Simulation summary

According to HSE06 on r2SCAN geometries, a Zn atom (neighbours O at 1.96, 2.01 and 2.03 Å; H at 1.68 Å; nearest metal In at 3.09 Å; 1.68 Å from the defect) at an O vacancy holding one H (charge -1; as H on metal; the missing O was bonded to 2 In and 2 Zn; nearest metals Zn at 1.9 Å, In at 2.2 Å, In at 2.3 Å, Zn at 2.3 Å and Zn at 3.0 Å) in amorphous In-Ga-Zn-O (In:Ga:Zn = 3:1:1) (remark: such values missed their lab check; a learned potential made the glass; it may ionize in a larger cell; metals trap two of the electrons, and in HSE06 such forms are almost never as stable as charge +1; the sign means little, as η is near 1) has a quadrupole coupling C_Q of ⁶⁷Zn of -18.4 MHz and a field-gradient asymmetry η of 0.90. According to HSE06-D3(BJ)//r2SCAN+rVV10, the etch step (*O)2Si(OH)2 + H2O(g) + H2O(g) → (*O)Si(OH)3 + *OH + H2O(g) (H2O breaking the Si-O back bond, with a second H2O as the proton's relay; once the site has reacted with 1 H2O) on Si2N2O (amorphous, surface groups per nm²: 1.7 NH2, 3.4 OH, 3.4 NH) (surface Si with pre-reaction bonds to O of 1.61, 1.62, 1.64 and 1.65 Å, of which the 1.65 Å one breaks, lateral cell area 1.18 nm²) (remark: not checked against measurements; a better way to the gas may need less; its edge-sharing tetrahedra may be unusually reactive; one patch of a glass that a learned potential made; one site of one small amorphous model; the reference surface relaxed to a lower form; the surface is metastable, as it has a lower form) has a desorption energy of the gaseous product of 0.40 eV.